Computed values

| formula | space group | functional | remark | result |
|---|---|---|---|---|
| tetragonal Zn3SiAs4 | I-42m, #121 | r²SCAN+rVV10 | - | ratio of the second-greatest to the greatest of the three principal plasma energies 1; share of sunlight that a flat surface absorbs 52 %; transmittance of daylight through a film 10 nm thick 78 %; plasmonic quality −ε1/ε2 at 633 nm 0.22; reflectance at 633 nm 34 %; contrast of the reflectance between polarisations at 633 nm 34 points |
| cubic HfSF | P213, #198 | DFT-r2SCAN | only rough, in a semimetal | ratio of the second-greatest to the greatest of the three principal plasma energies 1 |
| VRuRh5Ir | Immm | DFT-r2SCAN | - | ratio of the second-greatest to the greatest of the three principal plasma energies 0.99; share of sunlight that a flat surface absorbs 22 %; transmittance of daylight through a film 10 nm thick 8 %; plasmonic quality −ε1/ε2 at 633 nm 0.56; reflectance at 633 nm 76 %; contrast of the reflectance between polarisations at 633 nm 2 points |
| orthorhombic ScAl4 | Cmmm, #65 | DFT-r2SCAN | - | ratio of the second-greatest to the greatest of the three principal plasma energies 0.84; share of sunlight that a flat surface absorbs 32 %; transmittance of daylight through a film 10 nm thick 12 %; plasmonic quality −ε1/ε2 at 350 nm 0.64; reflectance at 350 nm 64 %; contrast of the reflectance between polarisations at 350 nm 4 points |
| cubic Na2PtIn | F-43m, #216 | DFT-r2SCAN | - | ratio of the second-greatest to the greatest of the three principal plasma energies 1; share of sunlight that a flat surface absorbs 30 %; transmittance of daylight through a film 10 nm thick 52 %; plasmonic quality −ε1/ε2 at 633 nm 1.49; reflectance at 633 nm 74 %; contrast of the reflectance between polarisations at 633 nm 0 points |
| orthorhombic LaScTe6 | Pmmn, #59 | r²SCAN+rVV10 | - | ratio of the second-greatest to the greatest of the three principal plasma energies 1; share of sunlight that a flat surface absorbs 43 %; transmittance of daylight through a film 10 nm thick 51 %; plasmonic quality −ε1/ε2 at 1064 nm 2.49; reflectance at 1064 nm 70 %; contrast of the reflectance between polarisations at 1064 nm 64 points |
| hexagonal Zr2S | P63/mmc, #194 | DFT-r2SCAN | - | ratio of the second-greatest to the greatest of the three principal plasma energies 0.84; share of sunlight that a flat surface absorbs 51 %; transmittance of daylight through a film 10 nm thick 25 %; plasmonic quality −ε1/ε2 at 633 nm 0.00; reflectance at 633 nm 50 %; contrast of the reflectance between polarisations at 633 nm 4 points |
| hexagonal NiCuSi | P63/mmc, #194 | DFT-r2SCAN | - | ratio of the second-greatest to the greatest of the three principal plasma energies 1; share of sunlight that a flat surface absorbs 39 %; transmittance of daylight through a film 10 nm thick 26 %; plasmonic quality −ε1/ε2 at 532 nm 0.11; reflectance at 532 nm 54 %; contrast of the reflectance between polarisations at 532 nm 8 points |
| monoclinic HgSnS | P21/m, #11 | DFT-r2SCAN | only rough, in a semimetal | ratio of the second-greatest to the greatest of the three principal plasma energies 0.67 |
| Mn7Co | Im-3m | DFT-r2SCAN | - | ratio of the second-greatest to the greatest of the three principal plasma energies 1; share of sunlight that a flat surface absorbs 48 %; transmittance of daylight through a film 200 nm thick 0.00 %; plasmonic quality −ε1/ε2 at 555 nm 0.00; reflectance at 555 nm 43 %; contrast of the reflectance between polarisations at 555 nm 0 points |
| orthorhombic Ti6SiC4 | Cmcm, #63 | DFT-r2SCAN | - | ratio of the second-greatest to the greatest of the three principal plasma energies 0.74; share of sunlight that a flat surface absorbs 49 %; transmittance of daylight through a film 10 nm thick 22 %; plasmonic quality −ε1/ε2 at 633 nm 0.00; reflectance at 633 nm 51 %; contrast of the reflectance between polarisations at 633 nm 3 points |
| La8GeSb5 | I-4 | r²SCAN+rVV10 | - | ratio of the second-greatest to the greatest of the three principal plasma energies 1; share of sunlight that a flat surface absorbs 58 %; transmittance of daylight through a film 10 nm thick 43 %; plasmonic quality −ε1/ε2 at 633 nm 0.00; reflectance at 633 nm 31 %; contrast of the reflectance between polarisations at 633 nm 2 points |
| tetragonal Li5In10As | P4/mmm, #123 | r²SCAN+rVV10 | - | ratio of the second-greatest to the greatest of the three principal plasma energies 1; share of sunlight that a flat surface absorbs 20 %; transmittance of daylight through a film 10 nm thick 14 %; plasmonic quality −ε1/ε2 at 532 nm 1.25; reflectance at 532 nm 80 %; contrast of the reflectance between polarisations at 532 nm 10 points |
| rhombohedral Li3Ti4O8 | R-3m, #166 | DFT-r2SCAN | only rough, in a semimetal | ratio of the second-greatest to the greatest of the three principal plasma energies 0.79 |
| cubic CuGa2 | Fm-3m, #225 | DFT-r2SCAN | - | ratio of the second-greatest to the greatest of the three principal plasma energies 1; share of sunlight that a flat surface absorbs 22 %; transmittance of daylight through a film 10 nm thick 12 %; plasmonic quality −ε1/ε2 at 633 nm 0.00; reflectance at 633 nm 51 %; contrast of the reflectance between polarisations at 633 nm 0 points |
| LuPtSn | F-43m | DFT-r2SCAN | - | ratio of the second-greatest to the greatest of the three principal plasma energies 1; share of sunlight that a flat surface absorbs 54 %; transmittance of daylight through a film 10 nm thick 45 %; plasmonic quality −ε1/ε2 at 633 nm 0.00; reflectance at 633 nm 22 %; contrast of the reflectance between polarisations at 633 nm 0 points |